- cubic gallium arsenide, Cr$_{\mathrm{Ga}}$ center, charge -1, spin 2, about Cs symmetry, nucleus: Cr with 4 As at 2.48 to 2.51 Å, part of the defect and with the most spin: r²SCAN on HSE06 geometries (remark: transition-metal guests' couplings missed their lab check; the orbital term is left out, and may be large; in a test radical the isotropic part was over 25% off the all-electron value) isotropic ⁵³Cr hyperfine coupling a 4.11 MHz, axial ⁵³Cr hyperfine coupling b (A∥ = a + 2b) -3.17 MHz